Calculated properties

Co₂Ni₁₃ (space group P1̄) by r2SCAN => formation energy from the elements 0.00 eV/atom
KLaO₆ReTc (space group P6̄m2) by HSE06 => formation energy from the elements -2.01 eV/atom
C₃Zr₄ (space group C2/m) by r2SCAN => formation energy from the elements -0.92 eV/atom
Ga2HfO5 (space group P-1) by r2SCAN => formation energy from the elements -2.63 eV/atom
F₂Te₃Zr₂ (space group P1̄) by r2SCAN+rVV10 => formation energy from the elements -2.08 eV/atom
Ga₂ORuS₂ (space group Pc) by r2SCAN+rVV10 => formation energy from the elements -0.95 eV/atom
Mn3As (space group P4/nmm) by r2SCAN+rVV10 => formation energy from the elements -0.28 eV/atom
FeMoO₃ (space group C2/m) by r2SCAN+U => formation energy from the elements -1.80 eV/atom